Simulation summary

| compound | symmetry | system | theory | remark | result |
|---|---|---|---|---|---|
| non-crystalline Si3N4 functionalized with NH2 at 4.3 groups/nm² and NH at 4.3 groups/nm² | - | Hf atom (bonded to 4 N, and to N of the surface) of intact adsorbed Hf(NMe2)4, adsorption density 0.86 nm⁻² | PBEsol ΔSCF on r2SCAN+rVV10 geometries | its lab check passed, but had no case like this; one small patch, and a learned potential made the glass; the surface is metastable, as it has a lower form; its calibration, in a metal, may not carry over; a bond of the surface opens; less sure for a transition metal in a compound | Hf 4f7/2 XPS peak position on a binding-energy scale zeroed at the adsorbate-free surface's vacuum level and calibrated with one measured line 19.73 eV |
| pristine m-HfO2(001) | - | ordered monolayer of the carboxylic acid C9H18O2 (R-COOH → RCOO* + H*, R = octyl, H* on a surface anion), 2-molecule cell, 2.53 molecules/nm² | r2SCAN+rVV10 on rev-vdW-DF2 geometries | this kind of calculation missed its lab check; such changes were mostly too negative; includes a rearrangement of the surface | Φ_coated − Φ_uncoated (step in E_vac at zero band bending) -1.63 eV |
| third transition state in the aqueous cleavage of the Ge-Si bond of Ge(OH)2F-SiH3 (a cluster model of SiGe) by water | - | 3 further explicit waters, in pure water, associative path; at this point: 2 H transfers | ωB97M-V/SMD//B3LYP-D4 | - | IAO partial charge of the central Ge 1.86 e; intrinsic atomic orbital (IAO) charge of the departing silicon -0.25 e |
| fluorine-on-oxygen substitutional defect in amorphous indium-gallium-zinc oxide (In:Ga:Zn molar ratio of 4:2:3) | - | avg. over sites | DFT (r2SCAN) | a learned potential made the glass; not checked against measurements; some of its traps are shallow in r2SCAN, and may ionise in a larger cell | (+/−) defect level below the bottom of the conduction band -0.95 eV |
| Al(C2H5)Cp adsorbed on Al/Co-terminated CoAl(110) | - | - | RPBE//rev-vdW-DF2 | the same calculation in rev-vdW-DF2 missed its lab check | formation energy relative to Al(s), CH4(g) and H2(g) 6.74 eV |
| bare TiN(100) surface | - | W atom (bonded to 6 C) of intact adsorbed W(CO)6, adsorption density 0.86 nm⁻² | r2SCAN+rVV10 | - | distance from W to its nearest bonded C neighbour 1.97 angstrom; longest W–C bond 2.23 angstrom; perpendicular height above the outermost heavy atom of the adsorbate-free substrate 3.5 angstrom |
| amorphous In-Ga-Zn-O (In:Ga:Zn = 3:2:1) | - | O atom (bonded to 3 In and 1 Ga; 3.51 Å from the defect) at interstitial H (charge +1; as a hydroxyl; nearest metals Ga at 2.4 Å, In at 2.6 Å, Zn at 2.6 Å, Ga at 2.8 Å and In at 3.1 Å) | LAK on r2SCAN geometries | such values missed their lab check; a learned potential made the glass | electric quadrupole coupling constant C_Q of the O-17 nucleus -2.72 MHz |
| a-SiO2 (4.1 OH/nm²) | - | HfI4 adsorbed on a full inhibitor layer of bis(dimethylamino)dimethylsilane (bound by SiMe2(NMe2)2 + H* → SiC4H12N* + C2H7N; 2.1 per nm²), slab cell with a surface area of 1.45 nm² | ωB97M-V//r2SCAN+rVV10 | not checked against measurements; one patch of a glass that a learned potential made; the slab has a lower form | adsorption energy for molecular (undissociated) adsorption, negative if favorable -1.13 eV |
| gaseous MnMe(CO) | - | name: carbonyl(methyl)manganese | B2GP-PLYP-D3(BJ)//ωB97X-D3(BJ) | not checked against measurements; spin-contaminated; a structure keeps a stray imaginary mode | vertical ionisation energy (VIE) 6.74 eV; adiabatic ionization energy (AIE) 6.17 eV; vertical EA 0.54 eV; adiabatic electron affinity E_ea 0.58 eV |
| Al3YN4 | Cm | point defect In(Y), atomically ordered alloy, each species in equilibrium with its pure elemental phase | hybrid DFT (HSE06) | a hybrid suits this metal reservoir poorly; not checked against measurements | ΔH_f (E_F = E_VBM + E_g/2) 2.29 eV; energetically most favorable charge state, Fermi level halfway between VBM and CBM 0.00 e; formation energy (charge 0, Fermi level at VBM) 2.29 eV |
| SiCl2F2 adsorbed on Si-terminated CoSi2(111) | - | - | detailed balance with unit sticking on r2SCAN+rVV10//rev-vdW-DF2 | the same calculation in rev-vdW-DF2 missed its lab check on binding energies | log10 of the desorption rate constant in s⁻¹ at 200 °C 13.0; log10 of the desorption rate constant in s⁻¹ at 300 °C 13.4; log10 of the desorption rate constant in s⁻¹ at 400 °C 13.7 |
| amorphous In-Ga-Zn-O (In:Ga:Zn = 10:1:1) | - | O atom (bonded to 3 In; 3.83 Å from the defect) at interstitial H (charge -1; as a hydroxyl; nearest metals Ga at 2.4 Å, In at 2.8 Å, In at 3.0 Å, In at 3.1 Å and In at 3.1 Å) | HSE06 on r2SCAN geometries | such values missed their lab check; a learned potential made the glass; metals trap two of the electrons, and in HSE06 such forms are almost never as stable as charge +1; includes a lasting rearrangement of the glass | electric quadrupole coupling constant C_Q of the O-17 nucleus 5.59 MHz |
| low-density amorphous InGaZnO4 (4.75 g/cm³) | - | O atom (bonded to 1 In and 2 Ga at 1.79 to 2.08 Å), no defects, quench #4 | LAK on r2SCAN geometries | such values missed their lab check; a learned potential made the glass | electric quadrupole coupling constant C_Q of the O-17 nucleus 5.06 MHz |
| TaCl5* → TaCl4* + Cl* on the Al-terminated Al3Ta(110) surface | - | - | harmonic transition-state theory on RPBE//rev-vdW-DF2 | the program warned about an electronic state | 200 °C forward rate constant, log10(k/s⁻¹) 9.5; 300 °C forward rate constant, log10(k/s⁻¹) 10.0; 400 °C forward rate constant, log10(k/s⁻¹) 10.4; log10 of the reverse rate constant in s⁻¹ at 300 °C, per site at unit coverages 1.3; log10 of the reaction probability per incident gas molecule at 300 °C -0.2 |
| HF2⁻-mediated Si–O bond scission in the SiO2 model cluster Si(OSiH3)(OH)2-OSiH3 in water | - | extra explicit waters: 3, etchant: 1 M, mechanism: associative | r2SCAN-D4/SMD//B3LYP-D4 | this method missed its lab check | ΔG(separated reactants → reactant complex) at 25 °C 3.2 kJ mol⁻¹; free energy of TS1 (Si–F formation with H transfer) relative to the isolated reactants at 25 °C 37.2 kJ mol⁻¹; Gibbs free energy of the first intermediate (adduct) relative to the separated reactants at 25 °C 25.2 kJ mol⁻¹; Gibbs free energy change from the separated reactants to the second intermediate, an adduct, at 25 °C 32.1 kJ mol⁻¹; Gibbs free energy change from the isolated reactants to transition state 3 (silicon–oxygen bond scission) at 25 °C 35.1 kJ mol⁻¹; Gibbs free energy change from the separated reactants to the product complex at 25 °C 5.6 kJ mol⁻¹ |
| polar orthorhombic ZrO2 whose cation sites are 3.12% Al and 3.12% Y, with 1.56% of the O sites vacant to compensate | - | zero external stress, single Zr30AlYO63 SQS cell, lowest-lying free (unconstrained) switching path found, 32-f.u. cell | r2SCAN+rVV10 | - | transition-state volume per cation 34.10 Å³; calculated energy band gap (at the transition state) 4.3 eV |
| Sn2/Mo(110) | - | most stable structure located, not reacted with the substrate | r2SCAN+rVV10 | this method missed its lab check | average adatom–adatom binding energy per atom of the cluster, isolated-adatom reference (positive = attractive) 0.10 eV; energy to remove one atom from the cluster as an isolated adatom 0.20 eV; energy released per atom on forming the adsorbed cluster from free gas-phase atoms (positive if exothermic) 4.75 eV |
| NiSi | Pnma | MnP-type phase, cell edges b < a < c, stretched along [001] with zero transverse and shear stresses | DFT-PBEsol | not checked against measurements; the functionals may not fail in the same way; not well converged with the k-mesh, so an early peak may not be real | ε_eng at peak tensile stress 5.0 % |
| rhombohedral Sb2Te3 | - | point defect Si(i) | r2SCAN+rVV10 with HSE06 band edges + a hydrogenic model with r2SCAN's band mass | an unsure finite-size correction; a lower state may be missing; spin-orbit coupling matters here, and is left out; this method missed its lab check | (2+/+) defect level above the top of the valence band 0.43 eV; (2+/+) defect level below the bottom of the conduction band 0.00 eV; (+/0) defect level above the top of the valence band 0.43 eV; (+/0) defect level below the bottom of the conduction band 0.00 eV |
| H + Nb system (two neutral atoms in free space) | - | most stable electronic state found, E = 0 for the dissociated atoms | scalar-relativistic CCSD(T) | not checked against measurements | pair interaction energy at an interatomic distance of 0.05 Å 7833.0 eV; pair interaction energy at an interatomic distance of 0.07 Å 4904.7 eV; pair interaction energy at an interatomic distance of 0.1 Å 2874.3 eV; pair interaction energy at an interatomic distance of 0.125 Å 1996.7 eV; pair interaction energy at an interatomic distance of 0.15 Å 1449.5 eV; pair interaction energy at an interatomic distance of 0.2 Å 841.9 eV |
| polar Pca2₁ phase of Hf0.5Zr0.5O2 with 6.25 cat.% Ce | - | (111)-oriented film at +2% biaxial strain, single Hf15Zr15Ce2O64 special quasirandom structure | r2SCAN+rVV10 | not checked against measurements | ⟨ε^S⟩, static relative permittivity 26.7; ε_⊥ (static, normal to the film plane, fixed strain) 25.3; mean optical dielectric constant 5.02; static dielectric constant along the long a axis at fixed strain 22.2; ε_22^S (static) 28.8; ε_cc(0) at fixed strain, c being the polar axis 29.1 |
| bare Ru(0001) | - | reaction Hf(MeCp)2Me(OMe) → Hf(MeCp)2(OMe)* + Me* (Hf(MeCp)2Me(OMe) = methoxo(methyl)bis(methylcyclopentadienyl)hafnium) at a full inhibitor layer of 3-hexyne (bound by hexyne → C6H9* + ½ H2; 3.2 per nm²), 1.57 nm² cell, gas at 10 Pa | transition-state theory on rev-vdW-DF2//r2SCAN+rVV10 | not checked against measurements; an unconfirmed saddle; with estimated vibrations | log10 of the forward rate constant from the adsorbed state (s⁻¹) at 250 °C -12.8 |
| bare Pt(111) surface | - | aniline adsorbed, cell footprint 1.07 nm², gas pressure set to 10 Pa | transition-state theory on optB88-vdW//r2SCAN+rVV10 | not checked against measurements; its electronic state is in doubt | log10 of the fractional coverage of physisorbed or chemisorbed intact molecules in equilibrium with the gas at 250 °C, not counting reactions 0.0 |
| a bilayer of WSSe (Se-W-S from the bottom) on MoSSe (S-Mo-Se from the bottom) with its upper layer shifted 1/6 of the cell's long diagonal from AbA AbA stacking | - | sites lettered from the bottom, anions in capitals, strained to a common lattice, AbA BcB is at 1/3 | r2SCAN+rVV10 | not checked against measurements | relative stacking energy (AbA BcB set to zero) 38.76 meV per unit cell; vertical separation between the closest atomic planes of neighboring layers 3.642 angstrom; potential step (top vacuum minus bottom vacuum) 39.6 mV |